{"formula": "isolated Ir adatom on single-layer MoSe2", "case": "without surface reaction", "xc": "HSE06+D3(BJ)//r2SCAN+rVV10", "remark": "the same calculation in r2SCAN+rVV10 missed its lab check; rests on an intact structure that is metastable against reacting with the surface", "−E_ads, relative to the free atom (positive for stable adsorption) [eV]": 2.85}
{"formula": "W monomer on bare TiC(100)", "case": "without surface reaction", "xc": "RPBE", "remark": "the same calculation in r2SCAN+rVV10 missed its lab check", "−E_ads, relative to the free atom (positive for stable adsorption) [eV]": 4.59}
{"formula": "Mo/W2N(001) (single adatom, clean surface, tetragonal β-Mo2N structure type)", "case": "without surface reaction", "xc": "r2SCAN+rVV10", "remark": "this method missed its lab check; rests on an intact structure that is metastable against reacting with the surface; the slab's magnetism may be an artefact; the surface is metastable, as it has a lower form", "−E_ads, relative to the free atom (positive for stable adsorption) [eV]": 4.17}
{"formula": "lone Rh adatom on pristine Ge(100) (asymmetric dimers, p(2×2) periodicity)", "case": "including reactions with the surface", "xc": "DFT-PBEsol", "remark": "the same calculation in r2SCAN+rVV10 missed its lab check; an atom lies within the surface; it reacts with the surface, and a lower structure may well be missing", "−E_ads, relative to the free atom (positive for stable adsorption) [eV]": 5.83}
{"formula": "Ir monomer on bare GaN(10-10)", "case": "without surface reaction", "xc": "DFT-PBEsol", "remark": "the same calculation in r2SCAN+rVV10 missed its lab check", "−E_ads, relative to the free atom (positive for stable adsorption) [eV]": 4.20}
{"formula": "a single Mo adatom on W(110), with half a layer of O in threefold hollows (2×1)", "case": "including any reaction with the surface", "xc": "DFT-PBEsol", "remark": "the same calculation in r2SCAN+rVV10 missed its lab check; it reacts with the surface, and a lower structure may well be missing", "−E_ads, relative to the free atom (positive for stable adsorption) [eV]": 4.73}
{"formula": "single Mo adatom on α-cristobalite SiO2(101) with 4.9 NH2 per nm²", "case": "without surface reaction", "xc": "HSE06+D3(BJ)//r2SCAN+rVV10", "remark": "the same calculation in r2SCAN+rVV10 missed its lab check; the program warned about an electronic state; the surface is metastable, as it has a lower form", "−E_ads, relative to the free atom (positive for stable adsorption) [eV]": 0.67}
{"formula": "single W adatom on Si0.5Ge0.5(100)-(2×1), with one H on each dimer atom", "case": "including reactions with the surface", "xc": "DFT-PBEsol", "remark": "the same calculation in r2SCAN+rVV10 missed its lab check; it reacts with the surface, and a lower structure may well be missing", "−E_ads, relative to the free atom (positive for stable adsorption) [eV]": 5.47}
{"formula": "adsorbed Ta monomer on TiN(111) with a full NH overlayer that continues the N sublattice", "case": "including reactions with the surface", "xc": "RPBE", "remark": "the same calculation in r2SCAN+rVV10 missed its lab check; it reacts with the surface, and a lower structure may well be missing; an idealized termination", "−E_ads, relative to the free atom (positive for stable adsorption) [eV]": 7.55}
{"formula": "a single Mo adatom on bare cubic TaN(100), distorted", "case": "unreacted with the surface", "xc": "DFT-PBEsol", "remark": "the same calculation in r2SCAN+rVV10 missed its lab check; rests on an intact structure that is metastable against reacting with the surface; a soft, vacancy-free slab, unlike the real crystal", "−E_ads, relative to the free atom (positive for stable adsorption) [eV]": 3.90}
{"formula": "lone Pt ad-atom on Al(111)", "case": "without surface reaction", "xc": "DFT-PBEsol", "remark": "the same calculation in r2SCAN+rVV10 missed its lab check; the program warned about an electronic state", "−E_ads, relative to the free atom (positive for stable adsorption) [eV]": 6.73}
{"formula": "isolated Fe adatom on single-layer MoS2", "case": "without surface reaction", "xc": "HSE06+D3(BJ)//r2SCAN+rVV10", "remark": "the same calculation in r2SCAN+rVV10 missed its lab check", "−E_ads, relative to the free atom (positive for stable adsorption) [eV]": 1.18}
{"formula": "adsorbed Mo monomer on ML 1T-SnS2", "case": "without surface reaction", "xc": "DFT-PBEsol", "remark": "the same calculation in r2SCAN+rVV10 missed its lab check", "−E_ads, relative to the free atom (positive for stable adsorption) [eV]": 5.00}
{"formula": "single Pt adatom on bare wurtzite ZnO(10-10)", "case": "without surface reaction", "xc": "DFT-PBEsol", "remark": "the same calculation in r2SCAN+rVV10 missed its lab check; the program warned about an electronic state", "−E_ads, relative to the free atom (positive for stable adsorption) [eV]": 3.16}
{"formula": "lone Pt ad-atom on Ag(111)", "case": "without surface reaction", "xc": "RPBE", "remark": "the same calculation in r2SCAN+rVV10 missed its lab check", "−E_ads, relative to the free atom (positive for stable adsorption) [eV]": 3.19}
{"formula": "Mo monomer on bare TaC(100)", "case": "without surface reaction", "xc": "r2SCAN+rVV10", "remark": "this method missed its lab check", "−E_ads, relative to the free atom (positive for stable adsorption) [eV]": 3.00}
{"formula": "one silver atom adsorbed on the bare (0001) face of β-phase Si3N4", "case": "without surface reaction", "xc": "DFT-PBEsol", "remark": "the same calculation in r2SCAN+rVV10 missed its lab check; the surface is metastable, as it has a lower form", "−E_ads, relative to the free atom (positive for stable adsorption) [eV]": 2.42}
{"formula": "lone Ta ad-atom on Ti(0001)", "case": "without surface reaction", "xc": "DFT-PBEsol", "remark": "the same calculation in r2SCAN+rVV10 missed its lab check; the program warned about an electronic state; the slab's magnetism may be an artefact", "−E_ads, relative to the free atom (positive for stable adsorption) [eV]": 6.87}
{"formula": "a single Ru adatom on monolayer WS2", "case": "unreacted with the surface", "xc": "r2SCAN+rVV10", "remark": "this method missed its lab check", "−E_ads, relative to the free atom (positive for stable adsorption) [eV]": 2.52}
{"formula": "single Cu adatom on Si(111), with one CH3 on each top Si atom", "case": "without surface reaction", "xc": "rev-vdW-DF2", "remark": "the same calculation in r2SCAN+rVV10 missed its lab check; an atom lies within the surface", "−E_ads, relative to the free atom (positive for stable adsorption) [eV]": 1.73}
{"formula": "lone Ru ad-atom on Rh(111)", "case": "without surface reaction", "xc": "r2SCAN+rVV10", "remark": "this method missed its lab check; the slab's magnetism may be an artefact", "−E_ads, relative to the free atom (positive for stable adsorption) [eV]": 4.59}
{"formula": "a single W adatom on monolayer WSe2", "case": "unreacted with the surface", "xc": "rev-vdW-DF2", "remark": "the same calculation in r2SCAN+rVV10 missed its lab check; rests on an intact structure that is metastable against reacting with the surface", "−E_ads, relative to the free atom (positive for stable adsorption) [eV]": 1.33}
{"formula": "isolated Al adatom on clean m-HfO2(-111)", "case": "without surface reaction", "xc": "HSE06+D3(BJ)//r2SCAN+rVV10", "remark": "the same calculation in r2SCAN+rVV10 missed its lab check; rests on an intact structure that is metastable against reacting with the surface", "−E_ads, relative to the free atom (positive for stable adsorption) [eV]": 2.37}
{"formula": "W monomer on bare MgO(100)", "case": "without surface reaction", "xc": "rev-vdW-DF2", "remark": "the same calculation in r2SCAN+rVV10 missed its lab check", "−E_ads, relative to the free atom (positive for stable adsorption) [eV]": 1.67}